Simulation summary

We ran vdW-DF-C09 on CaLaIn4 (Imm2) and found that its density of states within about 0.2 eV of the Fermi energy is 0.541 states/eV per atom.

When ordered Si0.3Ge0.7 (R3m) (biaxially strained by +2% in the (0001) plane) is calculated with DFT-r2SCAN, the calculated minimum direct band gap is 0.371 eV.

When CsRbOsO2F4 (Cm) is calculated with DFT-r2SCAN, the shortest Cs–neighbor distance in the first coordination shell is 3.048 Å and the longest center-to-vertex distance in the Cs coordination polyhedron is 3.357 Å.

We ran DFT-PBEsol on Al2Pd3Zn (P4/mmm) (constrained to the Mg2Pd3Zn lattice) and found that its density of states within about 0.2 eV of the Fermi energy is 0.433 states/eV per atom.